## α-MoB2 in P6/mmm, Sb substituting for Mo, 1 in 18
HSE results
substitutional energy: 6.19 eV

## ilmenite-type ZnGeO₃, point defect P(Ge), 1 in 8
GAM results
substitutional energy: 1.00 eV

## Al₁₂Mo₂TiTa in Fmmm, #69, point defect Ga(Al) (next to 8 Al and 4 Mo), 1 in 24
MACE-MPA-0 (machine-learned potential) results
substitutional energy: 0.31 eV

## WNb₂ZrN₄ in P3m1, #156, point defect Mo(Nb) (site 1 of 2), 1 in 8
GGA-PBEsol results
substitutional energy: 1.80 eV

## GaMg₃ in Pmmn, #59, point defect Al(Ga), 1 in 8
DFT-LDA results
remark: doubtful: it includes the strain energy of another functional's geometry
substitutional energy: 0.36 eV

## A15 V₃Si, point defect Ni(V), 1 in 24
HSE results
remark: doubtful: it includes the strain energy of another functional's geometry
substitutional energy: -0.35 eV

## Ti4InC2P in P-6m2, Ta substituting for Ti (site 2 of 2), 1 in 16
DFT-LDA results
remark: doubtful: it includes the strain energy of another functional's geometry
substitutional energy: 0.22 eV

## AlIn₃PAs₃ in Pmm2, #25, point defect Hg(Al), 1 in 4
HSE results
remark: doubtful: it includes the strain energy of another functional's geometry
substitutional energy: 2.19 eV

## Al₂Ti₄HfC₃ in R3m, #160, point defect Mn(Hf), 1 in 4
MACE-MPA-0 (machine-learned potential) results
substitutional energy: 0.62 eV

## WTaTi in P3m1, #156, point defect Mn(Ta), 1 in 9
GGA-PBEsol results
substitutional energy: -0.01 eV

## VAl2B2O7 in R32, Hf substituting for V, 1 in 4
GGA-PBEsol results
substitutional energy: 0.50 eV

## Zr5Pb3Sn in P63/mcm, Al substituting for Sn, 1 in 4
OFR2 results
remark: doubtful: it includes the strain energy of another functional's geometry
substitutional energy: 0.04 eV

## BaAs2O6 in C2/c, Sn substituting for As (6-fold site), 1 in 8
mBEEF results
remark: doubtful: it includes the strain energy of another functional's geometry
substitutional energy: 1.03 eV

## In₂Ag₂GeSe₆ in Cc, #9, germanium-site vanadium, 1 in 4
DFT-LDA results
remark: doubtful: it includes the strain energy of another functional's geometry
substitutional energy: -0.35 eV

## BiGaSr₄ in C2/c, #15, point defect In(Bi), 1 in 4
GGA-PBEsol results
substitutional energy: 1.26 eV

## Hf2Zn2Ga in P4/mbm, Hg substituting for Ga, 1 in 6
GGA-PBEsol results
substitutional energy: 0.36 eV

## HfCo₂Si₂ in I4/mmm, #139, point defect Ti(Hf), 1 in 5
GGA-PBEsol results
substitutional energy: 0.72 eV

## K₄HClBr₂ in P2/m, #10, point defect S(Cl), 1 in 4
MACE-MPA-0 (machine-learned potential) results
substitutional energy: 1.80 eV

## Sr₃Ba₁₁ in C2/m, #12, point defect Ca(Sr) (12-fold site), 1 in 6
BEEF-vdW results
remark: doubtful: it includes the strain energy of another functional's geometry
substitutional energy: 0.05 eV

## Sn₄Ge₂STe₅ in P3m1, #156, point defect Cl(Te) (site 5 of 5), 1 in 20
GGA-PBEsol results
substitutional energy: -0.20 eV

## Zr₇As₄ in P-1, #2, point defect Bi(As) (site 4 of 4), 1 in 16
DFT-LDA results
remark: doubtful: it includes the strain energy of another functional's geometry
substitutional energy: 2.23 eV

## Al₂Ag₂SSe₃ in C2, #5, point defect I(S), 1 in 4
SCAN+rVV10 results
remark: doubtful: it includes the strain energy of another functional's geometry
substitutional energy: 2.77 eV

## GaAg₄Au in Amm2, #38, point defect Ge(Ga), 1 in 6
r²SCAN results
substitutional energy: 0.56 eV

## In₅PdZr in P4/mmm, #123, point defect Pt(Pd), 1 in 4
GGA-PBEsol results
substitutional energy: -0.01 eV